Relaxed structures from a DFT study of In on Hf's site near the interface of amorphous HfO2 on amorphous In3GaZn2O8

They can include metastable forms and reference structures, such as a clean host or a free molecule. Learned potentials proposed many of the starting structures, and made any amorphous part.

A periodic cell (Ga20Hf79In61O320Zn40, charge -1), relaxed in HSE06:
520
Lattice="11 11 0 -11 11 0 0 0 26.6804" pbc="T T T"
O 4.338 5.786 0.327
In 1.715 9.245 0.264
O 4.338 16.78 0.324
In 1.716 20.243 0.261
O -5.96 11.03 0.529
O 5.04 11.037 0.533
O -7.526 8.288 0.718
O 3.474 8.292 0.719
Ga 0.833 4.077 0.752
Ga 0.833 15.079 0.755
O -0.491 5.396 0.92
O -0.49 16.398 0.92
In -1.359 1.825 0.954
In -1.363 12.828 0.956
O 0.404 7.79 1.118
Zn -5.934 12.886 1.107
Zn 5.065 12.894 1.109
O 0.405 18.789 1.117
O -3.968 5.311 1.43
Zn -4.099 7.398 1.421
Zn 6.901 7.401 1.421
O -3.97 16.314 1.431
O -3.574 9.672 1.47
O 7.426 9.675 1.469
O -2.146 7.357 1.567
O -2.145 18.36 1.568
In -1.392 9.4 1.791
In -1.392 20.402 1.791
O 0.604 2.589 1.913
O 0.697 10.218 1.897
In -9.094 11.943 1.926
In 1.902 11.946 1.935
O 0.604 13.593 1.916
O 0.696 21.218 1.893
O 1.939 5.069 1.964
In -6.15 9.523 1.957
In 4.849 9.526 1.957
O 1.939 16.069 1.97
In 3.658 6.533 2.105
In 3.658 17.53 2.103
Zn -3.786 11.417 2.3
Zn 7.214 11.421 2.296
In -2.103 5.275 2.355
Ga 0.729 6.462 2.399
O -7.439 13.155 2.438
O 3.56 13.158 2.438
Zn -5.064 15.136 2.442
Zn 5.939 15.139 2.45
In -2.103 16.278 2.353
Ga 0.73 17.465 2.401
O -1.766 11.415 2.481
O 9.233 11.416 2.483
O -4.553 13.291 2.511
O 6.447 13.293 2.515
O -1.825 3.213 2.771
O -5.625 7.631 2.757
O 5.375 7.634 2.757
O -1.825 14.216 2.768
O -7.892 10.412 2.921
O 3.108 10.413 2.924
Zn 3.023 3.824 3.268
O 2.113 7.365 3.261
Zn 3.023 14.825 3.277
O 2.114 18.368 3.261
O 4.603 5.044 3.44
O 4.604 16.045 3.443
O -5.238 10.711 3.548
O 5.764 10.713 3.546
O -0.512 5.987 3.656
In 1.519 9.256 3.69
O -0.51 16.985 3.657
In 1.519 20.259 3.689
O -0.757 9.105 3.882
Zn -6.8 11.844 3.855
Zn 4.204 11.848 3.852
O -0.755 20.105 3.881
In 0.004 3.344 4.006
Zn -3.231 13.449 3.97
Zn 7.768 13.447 3.977
In 0.005 14.353 4.004
O -3.111 5.632 4.242
O -3.11 16.637 4.239
O 0.651 1.278 4.315
O 0.653 12.283 4.311
In -1.071 11.123 4.525
In 9.927 11.12 4.528
In -5.248 6.589 4.666
In 5.754 6.589 4.663
In -1.782 7.396 4.668
In -1.779 18.396 4.671
O 1.847 3.999 4.752
O 1.848 14.998 4.762
O -3.738 8.107 4.862
O 7.263 8.108 4.864
O -3.004 11.686 4.938
O 7.995 11.685 4.946
In -4.385 9.945 5.323
In 6.612 9.945 5.322
O -7.544 12.307 5.517
O 3.456 12.316 5.51
O -1.204 3.675 5.635
O -1.205 14.678 5.633
O 3.812 6.91 5.668
O -9.175 9.309 5.737
O 1.822 9.294 5.737
O -3.941 14.104 5.679
O 7.057 14.102 5.688
O 3.812 17.912 5.67
Ga -2.916 4.659 5.856
Ga -2.917 15.663 5.85
In 2.593 5.26 6.221
In 2.594 16.262 6.231
O -6.277 9.707 6.321
O 4.718 9.71 6.314
In -9.485 12.088 6.261
In 1.514 12.105 6.258
O -4.687 5.527 6.355
O -4.691 16.524 6.35
O -1.116 7.91 6.549
Ga -7.672 8.474 6.512
Ga 3.329 8.471 6.511
O -0.368 11.017 6.528
O 10.628 11.011 6.532
O -1.111 18.916 6.55
Ga -6.754 11.399 6.931
Ga 4.243 11.404 6.921
In -3.386 12.431 6.949
Zn -5.497 14.6 6.88
Zn 5.503 14.601 6.895
Zn 0.297 9.158 6.978
In 7.607 12.427 6.957
Zn 0.307 20.154 6.988
O -3.571 10.366 7.199
O 7.412 10.363 7.203
O -5.443 12.575 7.396
O 5.551 12.575 7.402
O -2.189 16.309 7.441
O 3.829 4.265 7.495
O -2.186 5.295 7.45
O 1.01 5.498 7.48
O 3.834 15.278 7.51
O 1.007 16.502 7.483
In -0.432 3.954 7.663
In -0.436 14.96 7.661
O 0.84 2.231 7.914
Ga -1.859 7.027 7.94
O -8.279 11.263 7.919
O 2.717 11.268 7.907
O 0.842 13.239 7.915
Ga -1.853 18.037 7.944
O -1.93 2.301 8.066
O -1.927 13.3 8.059
Zn -4.658 6.056 8.179
O 2.801 8.103 8.24
Zn -4.636 17.051 8.175
O 2.787 19.106 8.234
In -0.708 11.571 8.57
In 10.286 11.563 8.571
O -3.468 7.547 8.732
O 7.534 7.548 8.735
O -4.67 15.08 8.805
O 6.328 15.084 8.816
O 0.465 9.754 8.861
O 0.462 20.754 8.87
Zn 1.465 6.71 8.976
Zn 1.468 17.706 8.989
In 7.018 9.647 9.087
In -3.964 9.653 9.084
O -0.597 7.007 9.284
O -0.591 18.017 9.289
Zn -5.569 12.329 9.418
Zn 5.42 12.318 9.424
Zn -8.878 12.917 9.357
Zn 2.116 12.931 9.367
In 4.301 4.461 9.546
In -8.405 9.762 9.544
In 2.603 9.775 9.526
O -5.96 10.397 9.556
O 5.004 10.387 9.567
In 4.296 15.465 9.569
In -2.984 3.351 9.75
O -1.967 10.043 9.735
O 9.021 10.035 9.726
O -3.703 12.271 9.732
O 7.288 12.252 9.726
O -0.971 4.223 9.786
O -5.742 6.421 9.837
O 5.264 6.413 9.83
In -2.983 14.361 9.757
O -0.986 15.226 9.767
O -7.02 13.45 9.879
O 3.98 13.448 9.881
O 2.652 5.648 10.242
Ga -0.505 8.792 10.259
O 2.651 16.656 10.254
Ga -0.509 19.795 10.273
O -0.585 1.189 10.518
O -0.576 12.2 10.518
O 1.313 8.023 10.707
O -8.691 11.441 10.739
O 2.307 11.436 10.736
O 1.326 19.04 10.728
Ga -1.206 5.893 10.774
Ga -1.209 16.895 10.771
In -4.002 7.046 10.985
In 6.998 7.044 11.003
In 3.769 7.169 11.133
O 6.621 9.058 11.147
O 1.641 2.956 11.175
O -2.994 5.259 11.16
O -4.345 9.066 11.153
O 1.657 13.96 11.175
O -3.001 16.257 11.163
In 3.764 18.173 11.168
O -1.84 7.654 11.321
In -2.475 11.592 11.256
In 8.518 11.565 11.252
O -1.848 18.653 11.325
O 3.559 9.135 11.531
O -7.408 9.153 11.508
Ga -5.824 10.128 11.521
Ga 5.148 10.121 11.536
In -0.395 3.016 11.58
In -0.384 14.035 11.58
O -2.489 2.694 11.766
Zn -10.249 11.37 11.847
O -2.48 13.711 11.779
Zn 0.755 11.381 11.852
In -7.442 12.909 11.916
In 3.55 12.921 11.92
O 4.033 4.059 12.097
In 2.023 4.773 12.101
O -0.203 9.681 12.081
O 4.05 15.075 12.086
In 2.02 15.789 12.125
O -0.117 16.207 12.114
O -0.221 20.69 12.068
O -0.134 5.22 12.162
O -5.577 11.877 12.213
O 5.41 11.875 12.216
O -5.568 6.743 12.547
O 5.389 6.737 12.544
In 1.314 8.313 12.782
In 1.28 19.293 12.816
Zn -2.954 4.201 12.901
Zn -2.947 15.215 12.927
O -2.944 10.695 13.019
O 8.04 10.682 13.02
In -1.883 8.796 13.077
O 2.652 17.619 13.145
In -1.883 19.775 13.106
O -0.172 1.511 13.157
O 2.587 6.585 13.162
O -0.171 12.513 13.156
Ga 4.962 5.082 13.27
Ga 4.981 16.091 13.262
O -8.377 12.007 13.561
O 2.616 12.003 13.56
O -5.791 9.855 13.673
O 5.194 9.851 13.67
O -4.631 15.067 13.787
O 6.391 15.075 13.789
O 1.231 3.929 13.945
O -0.307 7.48 13.852
O 1.293 14.912 13.942
O -0.316 18.585 13.928
Zn -5.126 8.047 13.986
Zn 5.856 8.04 13.986
O 7.704 7.72 14.092
O -3.263 7.754 14.11
Hf -4.633 11.412 14.211
Hf 6.359 11.406 14.206
Zn -7.62 10.365 14.33
Zn 3.366 10.368 14.333
O -1.81 4.597 14.414
Hf -0.031 5.571 14.368
In -0.025 16.578 14.376
O -1.921 15.657 14.491
O 2.231 8.762 14.648
Hf 1.2 2.026 14.687
O -8.755 8.768 14.672
Zn -1.199 11.744 14.71
Zn 9.797 11.739 14.707
Hf 1.199 13.054 14.679
O 4.312 5.3 15.004
O 4.338 16.301 14.999
O -5.784 12.917 15.097
O 5.211 12.921 15.095
Hf 3.13 6.991 15.343
O 0.489 10.938 15.398
O -10.49 10.975 15.396
O -2.918 11.456 15.386
O 8.079 11.454 15.381
Hf 3.138 17.99 15.352
Zn -2.682 17.669 15.532
Zn -2.708 6.722 15.575
O -0.552 2.455 15.661
O -6.092 7.97 15.681
O 4.879 7.981 15.678
O -0.552 13.453 15.654
O 1.48 5.909 15.818
Hf -5.159 14.896 15.77
Hf 5.825 14.894 15.765
O 1.551 16.91 15.905
O -5.121 10.768 16.192
O 5.873 10.767 16.188
O -8.533 13.391 16.232
O 2.468 13.365 16.243
O -0.993 5.949 16.252
O -7.867 10.734 16.287
O 3.125 10.712 16.292
Hf -1.748 3.869 16.438
O -4.036 5.442 16.386
O -3.503 13.814 16.396
O 7.488 13.805 16.385
Hf -1.722 14.898 16.432
O -4.081 16.466 16.401
O -1.026 16.985 16.395
Hf -9.613 9.741 16.672
Hf 1.372 9.739 16.676
Hf -6.643 12.218 16.849
Hf 4.341 12.214 16.847
O -3.358 7.935 17.073
O 7.64 7.944 17.059
Hf -5.186 8.938 17.207
Hf 5.82 8.93 17.199
O 2.481 7.82 17.265
Hf -3.208 11.926 17.315
Hf 7.784 11.916 17.311
O -6.318 14.39 17.34
O 4.682 14.391 17.341
O 2.543 18.883 17.313
O -0.204 8.288 17.385
O -0.171 19.326 17.394
O 0.137 4.12 17.604
Hf 0.647 6.418 17.641
O 0.127 15.093 17.625
O -1.524 10.68 17.668
O 9.47 10.693 17.661
Hf 0.618 17.42 17.652
Hf 2.016 3.319 17.913
Hf 2.004 14.319 17.915
O -1.753 2.083 18.246
O -2.365 4.659 18.224
O -2.401 15.614 18.246
Hf -1.958 8.812 18.345
O -5.046 12.277 18.331
O 5.946 12.273 18.328
O -1.75 13.056 18.272
Hf -1.952 19.808 18.323
Hf -3.922 6.027 18.35
O -5.686 7.395 18.439
O 5.31 7.401 18.439
Hf -3.913 17.019 18.35
O -6.499 9.903 18.536
O 4.498 9.901 18.532
O -3.774 10.024 18.53
O 7.226 10.031 18.526
O -9.702 10.689 18.473
O 1.292 10.671 18.48
O 2.184 5.187 18.714
O -7.632 12.902 18.684
O 3.368 12.901 18.684
O 2.178 16.17 18.739
O 0.898 2.142 19.128
O 0.906 13.126 19.143
Hf -0.512 0.568 19.224
Hf -0.514 11.563 19.236
Hf -7.407 8.149 19.35
O -5.033 15.828 19.345
O 5.979 15.816 19.337
Hf -0.947 3.682 19.434
Hf 3.628 8.155 19.395
Hf -5.753 14.007 19.445
Hf 5.242 14 19.442
Hf -0.966 14.67 19.446
O -0.309 5.889 19.51
O -2.653 7.19 19.503
O -0.322 16.868 19.525
O -2.639 18.196 19.494
O 1.513 7.733 19.76
O 1.484 18.721 19.76
O -0.979 9.489 20.004
Hf -5.096 10.702 20.038
Hf 5.898 10.702 20.027
O -0.984 20.504 19.992
Hf -8.496 11.678 20.082
Hf 2.499 11.685 20.087
O -4.176 13.454 20.524
O 6.824 13.451 20.518
Hf 1.534 5.792 20.635
Hf 1.524 16.782 20.638
O -1.163 1.945 20.704
O -2.275 4.504 20.741
O 3.629 6.569 20.663
O -8.28 9.711 20.73
O -6.482 12.04 20.73
O 4.519 12.041 20.728
O -1.168 12.938 20.72
O 3.62 17.584 20.656
O 2.723 9.724 20.751
O -2.283 15.505 20.758
O 5.074 9.035 20.913
O -5.91 9.051 20.924
O 0.492 4.001 21.034
O -10.354 11.193 21
O 0.644 11.19 21.009
O 0.483 14.992 21.049
Hf -1.694 6.35 21.137
Hf -1.698 17.35 21.139
Hf 0.714 9.084 21.194
O -6.7 14.692 21.156
O 4.3 14.694 21.15
Hf 0.706 20.081 21.186
O 7.315 10.647 21.393
O -3.66 10.655 21.387
O -8.694 12.929 21.715
O 2.307 12.928 21.721
O 0.11 6.988 21.887
O 0.101 17.987 21.896
Hf -3.521 14.497 22.01
Hf 7.483 14.499 22
Hf 0.327 2.153 22.07
O -2.948 7.616 22.104
Hf 0.326 13.153 22.077
O -2.959 18.616 22.103
Hf 4.392 5.495 22.229
Hf 4.39 16.502 22.214
O -4.591 5.221 22.389
O -4.592 16.219 22.4
O 2.259 5.641 22.538
O 2.261 16.642 22.537
Hf -7.092 9.142 22.583
Hf 3.905 9.15 22.598
Hf -2.784 9.531 22.665
Hf 8.211 9.529 22.664
Hf -6.846 13.15 22.651
Hf 4.156 13.157 22.651
O 1.968 8.568 22.828
O -0.77 9.409 22.804
O 1.963 19.569 22.819
O -0.775 20.412 22.797
O -2.144 5.367 23.083
O -6.794 11.037 23.121
O 4.209 11.045 23.126
O -2.146 16.371 23.094
O -2.111 2.625 23.282
O -6.204 7.376 23.275
O 4.795 7.381 23.279
O -4.81 13.364 23.273
O 6.194 13.368 23.266
O -2.113 13.624 23.29
O 4.036 4.054 23.64
O 4.041 15.06 23.632
O 0.601 0.684 23.719
O 0.607 11.681 23.729
O 0.422 3.253 23.814
Hf -3.733 6.593 23.8
Hf 1.351 6.872 23.82
O 0.421 14.251 23.823
Hf -3.732 17.594 23.805
Hf 1.35 17.875 23.817
O -3.716 8.652 24.266
O 7.287 8.654 24.269
O -2.38 10.918 24.254
O 8.618 10.919 24.252
Hf -1.282 4.219 24.549
O -7.792 12.828 24.56
O 3.213 12.839 24.566
Hf -1.282 15.218 24.554
Hf -0.483 10.257 24.69
Hf -3.463 12.708 24.681
Hf 7.538 12.71 24.675
Hf -0.483 21.257 24.685
O -7.252 9.208 24.85
O -0.063 5.917 24.91
O 3.749 9.216 24.854
O -4.861 11.197 24.945
O 6.14 11.201 24.947
O -0.064 16.919 24.91
O -5.236 5.812 25.005
O 5.76 5.813 25.007
O 2.812 6.317 25.047
O 2.811 17.316 25.046
O 0.592 8.514 25.243
O 0.591 19.516 25.239
Hf 1.171 1.91 25.255
Hf -6.871 11.121 25.261
Hf 4.131 11.131 25.267
Hf 1.171 12.91 25.263
O -2.959 3.513 25.49
O -2.581 6.258 25.484
O -2.959 14.512 25.496
O -2.585 17.261 25.493
Hf 3.853 4.349 25.605
Hf -6.508 7.4 25.585
Hf 4.492 7.404 25.588
Hf 3.851 15.346 25.598
Hf -3.699 9.898 26.075
Hf 7.304 9.901 26.074
O -0.15 0.583 26.189
O -0.403 3.131 26.21
O -1.697 9.157 26.22
O -0.152 11.582 26.196
O -0.403 14.131 26.215
O -1.695 20.16 26.218
O 2.165 3.52 26.277
Zn -4.24 4.693 26.307
O 2.164 14.523 26.28
Zn -4.236 15.698 26.308
Hf -0.97 7.116 26.362
O -5.734 14.2 26.411
O 5.267 14.197 26.404
Hf -0.969 18.118 26.362
O -8.621 11.297 26.504
O 2.378 11.302 26.508
O -4.956 8.312 26.557
O 6.045 8.316 26.557
O -3.047 11.968 26.633
O 7.957 11.97 26.631
